Computed values

formula	case	functional	remark	theoretical intrinsic coercivity from the steepest slope of the polarization-reversal path, forward [MV/cm]	homogeneous-switching coercive field from the path's steepest slope, backward [MV/cm]
wurtzite-structure GaN with 16.7% of its cation sites occupied by B	Ga$_{40}$B$_8$N$_{48}$ SQS (one configuration), (0001) film strained biaxially by 0%, homogeneous +P to -P or reverse switching through the layered hexagonal structure	DFT-r2SCAN	the same calculation in r2SCAN+rVV10 missed its lab check; real films switch at far lower fields	37.0	35.5
wurtzite-structure ZnO with 4.17% of its cation sites occupied by Mg	stress-free, single Zn$_{46}$Mg$_2$O$_{48}$ special quasirandom structure, collective polarization reversal through the hexagonal-BN-like intermediate	DFT (LDA)	the same calculation in r2SCAN+rVV10 missed its lab check; real films switch at far lower fields	19.5	19.4
wurtzite-structure GaN with 8.33% of its cation sites occupied by Y	Ga$_{44}$Y$_4$N$_{48}$ SQS (one configuration), (0001) film strained biaxially by +2%, homogeneous +P to -P or reverse switching through the layered hexagonal structure	DFT-PBEsol	the same calculation in r2SCAN+rVV10 missed its lab check; real films switch at far lower fields	32.4	32.4
wurtzite GaN with La on 25% of the cation sites	stress-free, one quasi-random Ga36La12N48 cell, uniform polarization reversal through the layered hexagonal structure	DFT-PBEsol	the same calculation in r2SCAN+rVV10 missed its lab check; real films switch at far lower fields	31.6	30.7
ZrO$_2$:Y (Pca2₁, 6.25% cation-site substitution, 1.56% of O sites vacant for charge balance)	ε = 0% (biaxial), (111) film, Zr$_{30}$Y$_2$O$_{63}$ SQS supercell, uniform P reversal, spacer and polar layers trading places	DFT-PBEsol	the same calculation in r2SCAN+rVV10 missed its lab check; real films switch at far lower fields	7.3	5.4
wurtzite AlN alloyed with Ca and Hf at 25% and 25% of the cation sites, respectively	stress-free, single Al$_{24}$Ca$_{12}$Hf$_{12}$N$_{48}$ special quasirandom structure, collective polarization reversal through the hexagonal-BN-like intermediate	DFT-PBEsol	the same calculation in r2SCAN+rVV10 missed its lab check; real films switch at far lower fields	9.4	9.0
polar orthorhombic (space group No. 29) Hf$_{0.5}$Zr$_{0.5}$O$_2$ with Ge on 6.25% of cation sites and uncompensated V_O on 1.56% of the O sublattice	zero stress, one Hf$_{15}$Zr$_{15}$Ge$_2$O$_{63}$ SQS supercell, coherent switching, oxygen moving across the cation planes, Pbcm pathway	r2SCAN+rVV10	this method missed its lab check; real films switch at far lower fields	15.5	14.9
Hf$_{0.5}$Zr$_{0.5}$O$_2$:Lu (Pca2₁, 12.5% cation-site substitution, 3.12% of O sites vacant for charge balance)	zero stress, one Hf$_{14}$Zr$_{14}$Lu$_4$O$_{62}$ SQS supercell, coherent switching, oxygen moving across the cation planes, Pbcm pathway	DFT-r2SCAN	the same calculation in r2SCAN+rVV10 missed its lab check; real films switch at far lower fields	23.9	30.6